First-principles data

According to HSE06 + one-dimensional multiphonon theory, the Cu_Ti defect in rutile TiO2 (space group P4_2/mnm) (net spin 2 μB at charge -1 and 1 μB at charge -2) (remark: depends on the cell's size; from an extrapolated curve; such values missed their lab check badly, and real capture can be far faster) has a direct multiphonon-emission cross section for conduction-band electron capture at 300 K, q = -1 of 4.1e-24 cm², a direct multiphonon-emission cross section for conduction-band electron capture at 450 K, q = -1 of 2.5e-23 cm², an electron capture coefficient Cn at 300 K by direct multiphonon capture, initial charge state -1 of 5.1e-17 cm³/s and an Eσ for electron capture near 300 K, initial charge state q = -1 of 0.09 eV.
At the HSE06 + one-dimensional multiphonon theory level, the Sb_Hf defect in HfZrO4 (space group Pc) (net spin 1 μB at charge -4 and 0 μB at charge -5) (remark: one charge is never the lowest (negative U); the same atoms are lower as another defect; an unsure charge correction; the repulsion is overstated; such values missed their lab check badly, and real capture can be far faster) shows a direct multiphonon-emission cross section for conduction-band electron capture at 300 K, q = -4 of 3e-21 cm², a direct multiphonon-emission cross section for conduction-band electron capture at 150 K, q = -4 of 3.4e-23 cm², a direct multiphonon-emission cross section for conduction-band electron capture at 450 K, q = -4 of 2.5e-20 cm², an electron capture coefficient Cn at 300 K by direct multiphonon capture, initial charge state -4 of 2.6e-14 cm³/s and an Eσ for electron capture near 300 K, initial charge state q = -4 of 0.15 eV.
At the HSE06 + one-dimensional multiphonon theory level, the (Ga_Al + V_O) complex in alpha-Al2O3 (net spin 0 μB at charge +2 and 1 μB at charge +1, in a metastable form at charge +1) (remark: one charge is never the lowest (negative U); other routes probably dominate; such values missed their lab check badly, and real capture can be far faster) shows a direct multiphonon-emission cross section for conduction-band electron capture at 300 K, q = +2 of 1.3e-24 cm², a direct multiphonon-emission cross section for conduction-band electron capture at 450 K, q = +2 of 1.6e-23 cm² and an electron capture coefficient Cn at 300 K by direct multiphonon capture, initial charge state +2 of 2.5e-17 cm³/s.
At the HISS + one-dimensional multiphonon theory with HSE06 coupling level, the (F_O + V_O) complex in alpha-quartz SiO2 (space group P3_221) (net spin 0 μB at charge +1 and 1 μB at charge 0) (remark: one vibration describes it poorly; from an extrapolated curve; near or past the s-wave limit, so it only shows fast capture; depends on where the coupling is taken; such values missed their lab check badly, and real capture can be far faster) shows a direct multiphonon-emission cross section for conduction-band electron capture at 300 K, q = +1 of 1.4e-13 cm².